DFT results

crystal	space group	method	average Ba-site bond length (7 nearest neighbors) [Å]
monoclinic MgBaPO4F	C2/c	r2SCAN	2.703